First-principles data

HSEsol gives RbTlHg2Cl6 (P4/mmm) an electronic contribution to the dielectric constant of 3.82, a lowest Γ-point optical vibrational wavenumber of -18 cm⁻¹ and an ω_max(Γ) with LO–TO splitting of 327 cm⁻¹.

PBE0 predicts that Hf1 O4 Ti1 (I41/amd, no. 141) has an electronic contribution to the dielectric constant of 4.28, a lowest Γ-point optical vibrational wavenumber of 103 cm⁻¹ and an ω_max(Γ) with LO–TO splitting of 940 cm⁻¹.

HSE06, on the structure from r²SCAN+rVV10 gives Mn6 S9 Sb2 (P-31m, no. 162) an electronic contribution to the dielectric constant of 9.76.

PBEsol+U predicts that Ca1 Cr1 O7 P2 (Cc, no. 9) has an electronic contribution to the dielectric constant of 3.09, a lowest optic-mode frequency ω_opt,min of 65 cm⁻¹, an ω_max(Γ) with LO–TO splitting of 1213 cm⁻¹ and a dielectric factor 1/ε∞ − 1/ε0 in the Fröhlich coupling of 0.227.

r2SCAN gives O6 Sb1 Ti1 Y1 (P312, no. 149) an electronic contribution to the dielectric constant of 4.29, a lowest Γ-point optical vibrational wavenumber of 112 cm⁻¹, an ω_max(Γ) with LO–TO splitting of 731 cm⁻¹, a lowest IR-active phonon frequency of 112 cm⁻¹ and a static birefringence Δn(0) of 0.45.

HSEsol gives As4 Hg1 Si2 Zn1 (I-4, no. 82) an electronic contribution to the dielectric constant of 11.79, a lowest Γ-point optical vibrational wavenumber of 52 cm⁻¹ and an ω_max(Γ) with LO–TO splitting of 419 cm⁻¹.

r2SCAN predicts that RaHfO3 (Pm-3m) has an electronic contribution to the dielectric constant of 4.40, a lowest Γ-point optical vibrational wavenumber of 113 cm⁻¹, an ω_max(Γ) with LO–TO splitting of 636 cm⁻¹ and an average polar-mode frequency ⟨ω⟩ of 183 cm⁻¹.

HSE06+D3 gives Cu1 Sc1 Te2 (I-42d, no. 122) an electronic contribution to the dielectric constant of 7.69, a lowest Γ-point optical vibrational wavenumber of 40 cm⁻¹ and an ω_max(Γ) with LO–TO splitting of 277 cm⁻¹.